Sr₂GaSe₄ (P2₁/c) | GGA-PBEsol | mean distance between the Sr site and its first-shell neighbors 3.269 Å